| compound | space group | system | theory | remark | result | measured |
|---|---|---|---|---|---|---|
| UCd₂P₂O₁₀ | C2/m | - | r2SCAN | - | hole mass (harmonic mean over directions) 1.670 m_e; shear modulus (Hill average) 37.47 GPa; Young's modulus (Hill average) 96.45 GPa; Poisson's ratio (Hill average) 0.287; longitudinal speed of sound in a polycrystal 4.869 km/s | - |
| CO₂ | Cmce | at 1 GPa | optB86b-vdW | - | hole mass (harmonic mean over directions) 2.589 m_e | - |
| C2INO | P-1 | - | MGGAC | - | hole mass (harmonic mean over directions) 1.737 m_e | - |
| PtSe₅SF₂ | P1 | on the lattice of NiSe5SF2 | r²SCAN+rVV10 | - | hole mass (harmonic mean over directions) 0.806 m_e | - |
| beta-Y₂Si₂O₇ | - | at 3 GPa | mBJ | doubtful | hole mass (harmonic mean over directions) 2.977 m_e | - |
| Bi2Se3 | P31c | - | r²SCAN+rVV10 | doubtful | hole mass (harmonic mean over directions) 0.539 m_e | Bi2Se3 (R-3m): hole mass 0.12 m_e |
| SrS | Pm-3m | at 3 GPa | v2-sregTM | - | hole mass (harmonic mean over directions) 0.430 m_e | - |
| K₂CdSiTe₄ | Fmm2 | +1.5% biaxial strain in the (010) plane | r²SCAN+rVV10 | - | hole mass (harmonic mean over directions) 0.629 m_e; energy relative to the unstrained cell 2.298 meV/atom; mean in-plane stress, positive in tension 0.736 GPa | - |
| RbCd₂Zn₂As₃ | P-4m2 | - | PBEsol | doubtful: the gap is so narrow that the bands may be inverted | hole mass (harmonic mean over directions) 0.440 m_e | - |
| BeMn₃Te₄ | P-4m2 | - | PBEsol | doubtful | hole mass (harmonic mean over directions) 0.694 m_e | - |
| Zr₃Pt₂NiSi₃ | Imm2 | - | SCAN | - | hole mass (harmonic mean over directions) 1.230 m_e | - |
| C4H12CuN2O4 | P21/c | at 1 GPa | PBEsol+U+SOC | doubtful | hole mass (harmonic mean over directions) 4.364 m_e | - |
| Au₂HgSiSSe₃ | Cm | - | r²SCAN-L | - | hole mass (harmonic mean over directions) 0.520 m_e | - |
| Tl₄F₃Br | Pmmm | - | LDA | - | hole mass (harmonic mean over directions) 0.373 m_e | - |
| AgGaSeSO₈ | C2/m | C2/m order with 100% unlike pairs | r2SCAN | doubtful | hole mass (harmonic mean over directions) 5.326 m_e | - |
| Mg₂Cu₄SiGeS₆Se₂ | Cm | at 10 GPa | PBEsol | - | hole mass (harmonic mean over directions) 0.510 m_e | - |